DFT results

Crystal & Space group & Theory & net spin moment [μB/atom] \\
\hline
ScPtAl & P$\bar{6}$2m & r²SCAN & 0.00 \\
MgV$_{2}$O$_{6}$ & Pbcn & r2SCAN+U & 0.00 \\
Nb3Mo3Tc & Pnma & r²SCAN & 0.00 \\
RbSc2Hf2N5 & R-3m & r²SCAN & 0.00 \\
Tl3YO6 & Ia-3 & HSE06 & 0.00 \\
Pt2MnAl & P4/mmm & r²SCAN & 0.00 \\
TlCrGeSeS$_{3}$ & R$\bar{3}$ & r²SCAN & 0.00 \\
Co$_{3}$PtN & P6$_{3}$/mmc & r²SCAN & 1.23 \\